CsRbVF5 in Cmcm was studied in PBE+U, where its net magnetization equals 0.25 μB/atom.

Within PBEsol, TmLi2In in Fm-3m is found to have a net magnetization of 0.37 μB/atom.

Ni2MnFe in P4/mmm was studied in r2SCAN, where its net magnetization equals 2.02 μB/atom.

spinel CoRh2O4 (-2.25% biaxial strain parallel to (001)) was studied in PBE, where its net magnetization equals 0.43 μB/atom.

Within PBE, CoNi3B2 in C2 (-3.6% biaxial strain in the (100) plane) is found to have a net magnetization of 0.00 μB/atom.

VSnSe4 in P2/m (-3% uniaxial strain parallel to [010]) was studied in LDA, where its net magnetization equals 0.00 μB/atom.

Within r2SCAN, Zr2WVO8 in Cmmm (-1.5% biaxial strain parallel to (001)) is found to have a net magnetization of 0.25 μB/atom.

Within r2SCAN, Pd4VSi in Pmmn (remark: not the ground state) is found to have a net magnetization of 0.33 μB/atom.

HfNbV2O8 in P2 was studied in PBEsol, where its net magnetization equals 0.25 μB/atom.

Within AM05, KTlCr2F6 in Fm-3m (+3% biaxial strain in the (001) plane) is found to have a net magnetization of 0.80 μB/atom.

Fe6CoNi in P4/mmm (on the lattice of Fe6PtNi) was studied in LDA, where its net magnetization equals 2.23 μB/atom.

Within LDA, Na2MnSnTe4 in Cm (+1.8% shear deformation between [010] and [100]) is found to have a net magnetization of 0.46 μB/atom.